1. TlLuSe2 in #166: r2SCAN+rVV10 theoretical lowest direct bandgap 2.30 eV
2. RbAuF4 in P4/mbm: hybrid DFT (HSE06) theoretical lowest direct bandgap 4.71 eV
3. MgSnF6 in #148: hybrid DFT (HSE06) theoretical lowest direct bandgap 7.86 eV
4. ScInSe2 in #166: hybrid DFT (HSE06) theoretical lowest direct bandgap 1.45 eV
5. PdPtS2 in #84: HSEsol theoretical lowest direct bandgap 1.01 eV, theoretical band gap including spin-orbit coupling 0.85 eV, ρ_calc 9.11 g cm⁻³, E_compound − E_competing phases 12 meV/atom
6. RbKPtC2 in P-3m1: hybrid DFT (HSE06) theoretical lowest direct bandgap 1.74 eV
7. MgV2O3 in P-3m1: r2SCAN+U theoretical lowest direct bandgap 2.50 eV
8. (H3O)Cl3 in #160: r2SCAN+rVV10 theoretical lowest direct bandgap 3.11 eV